Calculations on a slab model of the monoclinic Hf$_{0.5}$Zr$_{0.5}$O$_{2}$ ($\bar{1}$01) surface (P21/c, free-standing, 8 cation layers) (Hf/Zr/Hf/Zr plane sequence, 1 O replaced per side per 35 Å² cell, with 2 Cl for every O removed) with one-shot HSE06 on r2SCAN+rVV10 orbitals and geometries (remark: not checked against measurements; the k-mesh can miss a band edge) yield an average ionization potential of the two surfaces of 9.06 eV, an electron affinity averaged over both surfaces of 4.14 eV and a computed bandgap (counting any surface states) of 4.92 eV.

With r2SCAN+rVV10, we obtain for a free-standing ZrO$_{2}$ slab (parent phase: tetragonal P42/nmc, orientation: (110), cation layers: 6) (planes indexed in a 3.6 Å × 3.6 Å × 5.2 Å cell, 3 O → 2 N exchanges at a coverage of 1 per 26 Å² cell on each face) (remark: not checked against measurements; it may have no barrier to the lower form; only metastable; the k-mesh can miss a band edge) an IP (surface with the higher vacuum level) of 6.74 eV, a lower of the two faces' vacuum levels minus the valence band edge energy of 5.03 eV, an electron affinity χ on the side with the higher vacuum level of 4.33 eV, an electron affinity of the surface with the lower vacuum level of 2.62 eV and a computed bandgap (counting any surface states) of 2.41 eV.

With one-shot HSE06 on r2SCAN+rVV10 orbitals and geometries, we obtain for an unsupported (101) nanosheet comprising 6 cationic layers of orthorhombic Pca21-HfO$_{2}$ (polar c axis, OH⁻ groups added to the positive face and H⁺ ions to the negative face, 1 of each per 36 Å² surface cell) (remark: not checked against measurements; sensitive to the arrangement of H; the k-mesh can miss a band edge) an ionization energy at the positive polar face of 6.97 eV, an ionisation potential at the negatively polarised face of 6.85 eV, an electron affinity (EA) on the face with positive polarisation charge of 1.53 eV, an electron affinity (EA) on the face with negative polarisation charge of 1.41 eV and a computed bandgap (counting any surface states) of 5.44 eV.